Simulation summary

crystal & case & functional & remark & result \\
\hline
amorphous InGaZnO4 of low density (5.53 g/cm³) & In atom (bonded to 6 O; 2.81 Å from the defect) at an O vacancy holding two H (charge +2; as one H on metal and a hydroxyl; the missing O was bonded to 2 In and 2 Zn; nearest metals In at 1.9 Å, In at 2.1 Å, Zn at 2.4 Å, Zn at 3.1 Å and Ga at 3.6 Å) & r2SCAN & such values missed their lab check, which had only other elements; a learned potential made the glass & quadrupole coupling C_Q of ¹¹⁵In 213 MHz; field-gradient asymmetry η 0.39 \\
indium zinc oxide (amorphous, 1 In per 1 Zn) & In atom (bonded to 4 O and 1 H; to 5 O without the defect; 1.90 Å from the defect) at interstitial H (charge -1; as H on metal; nearest metals In at 1.7 Å, In at 1.9 Å, In at 2.7 Å, In at 2.8 Å and In at 3.4 Å) & LAK on r2SCAN geometries & such values missed their lab check, which had only other elements; a learned potential made the glass; usually not the lowest form at this charge & quadrupole coupling C_Q of ¹¹⁵In 255 MHz \\